formula & system & functional & Bader atomic charge Q(N) of the reacting atom in the transition-state structure [e] & Bader atomic charge Q(H) of the reacting atom in the transition-state structure [e] & Bader atomic charge Q(Al) of the reacting atom in the transition-state structure [e] & Bader atomic charge Q(C) of the reacting atom in the transition-state structure [e] \\
\hline
β-Si3N4(0001) with mixed NH2 (6.0 per nm²) and NH (6.0 per nm²) termination & reaction N-H* + AlEt3 → N-AlEt2* + C2H6 (first ligand exchange), surface cell area 1.50 nm² & r²SCAN+rVV10 & -1.89 & 0.33 & 2.41 & -0.52 \\